ScTi3C3 [Pm-3m] by r2SCAN meta-GGA → net magnetic moment 0.0 μB per atom
monoclinic MgCd2ZnSb4 [#7] by HSE06 hybrid DFT → net magnetic moment 0.0 μB per atom
Sc7SiS5 [Cmcm] by r2SCAN meta-GGA → net magnetic moment 0.0 μB per atom
TiRuTe [F-43m] by r2SCAN+rVV10 → net magnetic moment 0.0 μB per atom
AgBi8Cu7O8Se2S6 [C2] by r2SCAN+rVV10 → net magnetic moment 0.0 μB per atom
tetragonal Sc4ZrN4 [#87] by r2SCAN meta-GGA → net magnetic moment 0.0 μB per atom
rhombohedral In4Sn3 [#166] by r2SCAN meta-GGA → net magnetic moment 0.0 μB per atom
InGaTe3Se2 [Cm] by r2SCAN meta-GGA → net magnetic moment 0.0 μB per atom
rhombohedral V3W [#166] by DFT (PBEsol) → net magnetic moment 0.0 μB per atom
MgGa2SiAs4 [P2221] by r2SCAN+rVV10 → net magnetic moment 0.0 μB per atom
tetragonal Mg2ZnGa4 [#139] by r2SCAN meta-GGA → net magnetic moment 0.0 μB per atom
triclinic Rb4KTlCd2Ga2Se8 [#1] by HSE06 hybrid DFT → net magnetic moment 0.0 μB per atom
monoclinic Zr5ReOs4 [#12] by r2SCAN meta-GGA → net magnetic moment 0.0 μB per atom
tetragonal PbGd2S4 [#122] by HSE06 hybrid DFT → net magnetic moment 0.0 μB per atom
K2HfTe2Cl [P63/mmc] by r2SCAN+rVV10 (remark: the magnetic order is undecided) → net magnetic moment 0.1 μB per atom
monoclinic silver isocyanate (AgOCN) [#11] by rev-vdW-DF2 → net magnetic moment 0.0 μB per atom
orthorhombic HgAs4 [#19] by r2SCAN meta-GGA → net magnetic moment 0.0 μB per atom
Ti3Nb3W2O16 [C2] by optB86b-vdW → net magnetic moment 0.0 μB per atom
tetragonal PtSe [#131] by r2SCAN+D4 → net magnetic moment 0.0 μB per atom
rhombohedral gadolinium(III) oxide (Gd2O3) [#167] by r2SCAN meta-GGA → net magnetic moment 0.0 μB per atom
maricite sodium nickel phosphate [#62] by r2SCAN+U → net magnetic moment 0.0 μB per atom
cubic Sr3Hg3Sb4 [#220] by r2SCANh → net magnetic moment 0.0 μB per atom
orthorhombic Pt3Ge2 [#62] by r2SCAN meta-GGA → net magnetic moment 0.0 μB per atom
tetragonal Tl2ZnSiSe4 [#121] by HSE06 hybrid DFT → net magnetic moment 0.0 μB per atom
tetragonal MnCrVO6 [#102] by r2SCAN+U (remark: the magnetic order is undecided) → net magnetic moment 0.0 μB per atom
tetragonal HgIn2SnP4 [#82] by HSE06 hybrid DFT → net magnetic moment 0.0 μB per atom
PbSeS [Ima2] by r2SCANh → net magnetic moment 0.0 μB per atom
Ti5CdB8 [P-6m2] by r2SCAN meta-GGA → net magnetic moment 0.0 μB per atom
rhombohedral Y5Ni2Rh3 [#166] by r2SCAN meta-GGA (remark: the magnetic order is undecided) → net magnetic moment 0.0 μB per atom
CsHgSb [C2/m] by r2SCAN+rVV10 → net magnetic moment 0.0 μB per atom
rhombohedral Ni3GeO8 [#166] by r2SCAN meta-GGA → net magnetic moment 0.0 μB per atom
tetragonal Mg4CdZnN4 [#123] by r2SCAN meta-GGA → net magnetic moment 0.0 μB per atom